Crystal; System; Theory; Remark; Result
CH3C* → CH3* + C* on Si-terminated NiSi2(111); -; harmonic transition-state theory on rev-vdW-DF2; "this method missed its lab check on barriers; a stray imaginary mode, so a lower structure may lie near"; "decadic logarithm of the forward rate coefficient in s⁻¹ at 200 °C -8.9; decadic logarithm of the forward rate coefficient in s⁻¹ at 300 °C -4.9; decadic logarithm of the forward rate coefficient in s⁻¹ at 400 °C -2.1; log10 of the reverse reaction rate per site in s⁻¹ at unit coverages and 300 °C -2.1"
decomposition of surface-bound CH3C(CH2)CH2 to surface-bound CH3C(CH)CH2 and hydrogen adatom on Mo(110); -; harmonic transition-state theory on optB88-vdW//rev-vdW-DF2; the same calculation in rev-vdW-DF2 missed its lab check on barriers; "decadic logarithm of the forward rate coefficient in s⁻¹ at 200 °C 9.0; decadic logarithm of the forward rate coefficient in s⁻¹ at 300 °C 9.8; decadic logarithm of the forward rate coefficient in s⁻¹ at 400 °C 10.4; log10 of the reverse reaction rate per site in s⁻¹ at unit coverages and 300 °C 5.7"
CH3CH(C)NCHCNC* → CH3CH(C)NCHC* + CN* on Ni(111); -; harmonic transition-state theory on RPBE//rev-vdW-DF2; -; "decadic logarithm of the forward rate coefficient in s⁻¹ at 200 °C 7.6; decadic logarithm of the forward rate coefficient in s⁻¹ at 300 °C 8.6; decadic logarithm of the forward rate coefficient in s⁻¹ at 400 °C 9.3; log10 of the reverse reaction rate per site in s⁻¹ at unit coverages and 300 °C 3.2"
the reaction N(CH3)2* → CH3NCH2* + H* on Al-terminated RuAl(100); -; harmonic transition-state theory on rev-vdW-DF2; this method missed its lab check on barriers; "decadic logarithm of the forward rate coefficient in s⁻¹ at 200 °C 2.4; decadic logarithm of the forward rate coefficient in s⁻¹ at 300 °C 4.4; decadic logarithm of the forward rate coefficient in s⁻¹ at 400 °C 5.7; log10 of the reverse reaction rate per site in s⁻¹ at unit coverages and 300 °C 7.1"
elementary step *SiCl2N(C(CH3)(NCH(CH3)2))(CH(CH3)2) → *iPr-amd + *SiCl2 on NiSi(111) (Ni/Si-terminated); iPr-amd: N,N'-diisopropylacetamidinate; harmonic transition-state theory on rev-vdW-DF2; this method missed its lab check on barriers; "decadic logarithm of the forward rate coefficient in s⁻¹ at 200 °C 2.6; decadic logarithm of the forward rate coefficient in s⁻¹ at 300 °C 4.3; decadic logarithm of the forward rate coefficient in s⁻¹ at 400 °C 5.5; log10 of the reverse reaction rate per site in s⁻¹ at unit coverages and 300 °C -1.5"
elementary step Co(CH3NC(CH3)NCH2)(ads) → Co(ads) + CH3NC(CH3)NCH2(ads) on the mixed Co/Si-terminated CoSi(100) surface; -; harmonic transition-state theory on RPBE//rev-vdW-DF2; -; "decadic logarithm of the forward rate coefficient in s⁻¹ at 200 °C 4.4; decadic logarithm of the forward rate coefficient in s⁻¹ at 300 °C 5.7; decadic logarithm of the forward rate coefficient in s⁻¹ at 400 °C 6.6; log10 of the reverse reaction rate per site in s⁻¹ at unit coverages and 300 °C 7.2"
dissociation step *Ti(C6H6)(NH3) → *Ti(C6H6) + *NH3 on the (100) facet of TiN terminated by both N and Ti; -; harmonic transition-state theory on r²SCAN+rVV10//rev-vdW-DF2; "the same calculation in rev-vdW-DF2 missed its lab check on barriers; the saddle has no imaginary mode on a rigid slab"; "decadic logarithm of the forward rate coefficient in s⁻¹ at 200 °C 9.6; decadic logarithm of the forward rate coefficient in s⁻¹ at 300 °C 10.1; decadic logarithm of the forward rate coefficient in s⁻¹ at 400 °C 10.5; log10 of the reverse reaction rate per site in s⁻¹ at unit coverages and 300 °C 10.5"
*H2O → *OH + *H on TaSi2(10-12) (Si-terminated); -; harmonic transition-state theory on optB88-vdW//rev-vdW-DF2; "the same calculation in rev-vdW-DF2 missed its lab check on barriers; the surface itself rearranges"; "decadic logarithm of the forward rate coefficient in s⁻¹ at 200 °C 9.4; decadic logarithm of the forward rate coefficient in s⁻¹ at 300 °C 9.8; decadic logarithm of the forward rate coefficient in s⁻¹ at 400 °C 10.1; log10 of the reverse reaction rate per site in s⁻¹ at unit coverages and 300 °C 1.0; log10 of the probability of reaction per surface impingement from the gas at 300 °C -2.0"
reaction H2* + Br* → HBr* + H* on Si-terminated hexagonal MoSi2(10-11); -; harmonic transition-state theory on rev-vdW-DF2; "this method missed its lab check on barriers; the surface itself rearranges; DFT didn't follow the whole path"; "log10(kf/s⁻¹) at 200 °C, per site at unit coverages -2.2; log10(kf/s⁻¹) at 300 °C, per site at unit coverages -0.1; log10(kf/s⁻¹) at 400 °C, per site at unit coverages 1.3"
the reaction CCHCHCCHO* + O* → CCHCHCCO* + OH* on Rh(211); -; harmonic transition-state theory on rev-vdW-DF2; this method missed its lab check on barriers; "log10(kf/s⁻¹) at 200 °C, per site at unit coverages -1.3; log10(kf/s⁻¹) at 300 °C, per site at unit coverages 1.3; log10(kf/s⁻¹) at 400 °C, per site at unit coverages 3.1; log10 of the reverse reaction rate per site in s⁻¹ at unit coverages and 300 °C -1.3"
elementary step Zn(C2H5)* → Zn* + C2H5* on the (0001) surface of ruthenium; -; harmonic transition-state theory on RPBE//rev-vdW-DF2; -; "decadic logarithm of the forward rate coefficient in s⁻¹ at 200 °C 4.4; decadic logarithm of the forward rate coefficient in s⁻¹ at 300 °C 5.7; decadic logarithm of the forward rate coefficient in s⁻¹ at 400 °C 6.6; log10 of the reverse reaction rate per site in s⁻¹ at unit coverages and 300 °C 8.0"
surface reaction Mo(NH3)Cl5(ads) → Mo(HCl)(NH2)Cl4(ads) on Mo/N-terminated β-Mo2N(001); -; harmonic transition-state theory on RPBE//rev-vdW-DF2; only an estimate, as no saddle converged; "decadic logarithm of the forward rate coefficient in s⁻¹ at 200 °C -9.6; decadic logarithm of the forward rate coefficient in s⁻¹ at 300 °C -5.5; decadic logarithm of the forward rate coefficient in s⁻¹ at 400 °C -2.7"
conversion of adsorbed AlH(CH3)2Cl and adsorbed TaCl4 into adsorbed Al(CH3)2Cl and adsorbed TaHCl4 on Al-terminated Al3Ta(110); -; harmonic transition-state theory on optB88-vdW//rev-vdW-DF2; "the same calculation in rev-vdW-DF2 missed its lab check on barriers; the program warned about an electronic state; the barrier may be too low, as DFT didn't follow the whole path; a much lower path may exist"; "log10(kf/s⁻¹) at 200 °C, per site at unit coverages -3.7; log10(kf/s⁻¹) at 300 °C, per site at unit coverages -0.9; log10(kf/s⁻¹) at 400 °C, per site at unit coverages 1.0"
reaction Ir(MeCp)(cod)* + H* → Ir(cod)* + MeCpH* on Ir(211); MeCpH: 1-methylcyclopentadiene, cod: 1,5-cyclooctadiene; harmonic transition-state theory on RPBE//rev-vdW-DF2; a much lower path may exist; "log10(kf/s⁻¹) at 200 °C, per site at unit coverages -2.7; log10(kf/s⁻¹) at 300 °C, per site at unit coverages 0.2; log10(kf/s⁻¹) at 400 °C, per site at unit coverages 2.2; log10 of the reverse reaction rate per site in s⁻¹ at unit coverages and 300 °C -16.0"
reaction chain-C6* → CCCC* + C2* on Si-terminated tetragonal WSi2(112); chain-C6: a chain of bare carbon atoms; harmonic transition-state theory on r²SCAN+rVV10//rev-vdW-DF2; the same calculation in rev-vdW-DF2 missed its lab check on barriers; "decadic logarithm of the forward rate coefficient in s⁻¹ at 200 °C -11.7; decadic logarithm of the forward rate coefficient in s⁻¹ at 300 °C -7.1; decadic logarithm of the forward rate coefficient in s⁻¹ at 400 °C -3.9; log10 of the reverse reaction rate per site in s⁻¹ at unit coverages and 300 °C 3.7"
reaction cyclo[CH(SiCl)CHCHCHCH]* → (Cp)* + SiCl* on Co/Si-terminated CoSi2(110); -; harmonic transition-state theory on optB88-vdW//rev-vdW-DF2; the same calculation in rev-vdW-DF2 missed its lab check on barriers; "decadic logarithm of the forward rate coefficient in s⁻¹ at 200 °C 6.2; decadic logarithm of the forward rate coefficient in s⁻¹ at 300 °C 7.6; decadic logarithm of the forward rate coefficient in s⁻¹ at 400 °C 8.6; log10 of the reverse reaction rate per site in s⁻¹ at unit coverages and 300 °C 5.0"